{"formula": "YVSe4", "sg": "P-1", "xc": "r²SCAN+rVV10", "computed layer band gap [eV]": 1.22, "computed layer least direct gap [eV]": 1.40}
{"formula": "Sc2Co21B6", "sg": "Fm-3m", "case": "dilute Si solute", "xc": "r²SCAN", "remark": "it replaces Sc; with a chemical potential of -1.66 eV for the replaced atom", "heat of solution from its element [eV]": -1.11}
{"formula": "TiW₄B₆", "sg": "Cmmm, orthorhombic", "case": "(001) face, TiW₂B₂-terminated, with W₂B₄ beneath", "xc": "r²SCAN", "work function [eV]": 4.64}
{"formula": "ordered Zr₀.₅Ti₁.₅Cu", "sg": "P4mm, tetragonal", "case": "(100) face, ZrTiCu-terminated, with Ti₂Cu beneath and, on the other side, Ti₂Cu-terminated, with ZrTiCu beneath", "xc": "r²SCAN", "mean surface energy [J/m²]": 2.20, "mean tensile surface stress averaged over directions [N/m]": 2.6}
{"formula": "diamond cubic silicon", "sg": "Fd3̄m, cubic", "case": "complex of a substitutional boron dopant and an iron interstitial defect", "xc": "HSE", "transition level above valence band (+1/0) [eV]": 0.07, "transition level below conduction band (+1/0) [eV]": 1.08}
{"formula": "K₅Y₂Si₄O₁₃F", "sg": "P2₁/m, monoclinic", "case": "phosphorus incorporated on the silicon sublattice, 2e (0.21, 0.25, 0.08)", "xc": "DD-RSH-CAM", "transition level above valence band (+1/-1) [eV]": 6.76, "transition level below conduction band (+1/-1) [eV]": 1.88}
{"formula": "ordered Sn₀.₈₇₅Ge₀.₁₂₅O₂", "sg": "Immm, orthorhombic", "case": "nitrogen incorporated on the oxygen sublattice, 8l site at (0, 0.19, 0.38)", "xc": "r²SCAN with HSE06 band edges", "remark": "further charges may be stable", "transition level above valence band (0/-1) [eV]": 2.54, "transition level below conduction band (0/-1) [eV]": 0.29}
{"formula": "MgAgAs-type ErAuSn", "case": "(311) face, terminated by half a layer of Au, with Sn beneath, from the bulk band edges", "xc": "HSE", "remark": "4f levels left out", "ionization potential [eV]": 3.98}